Simulation summary

| Compound | Theory | Remark | ΔG$_{ads}$ (harmonic approximation, 200 °C, 10 Pa) [eV] | ΔG$_{ads}$ (harmonic approximation, 300 °C, 10 Pa) [eV] | ΔG$_{ads}$ (harmonic approximation, 400 °C, 10 Pa) [eV] |
|---|---|---|---|---|---|
| CH$_{3}$I_ads on molybdenum (110) | RPBE//rev-vdW-DF2 | the same calculation in rev-vdW-DF2 missed its lab check on binding energies | 0.54 | 0.76 | 0.98 |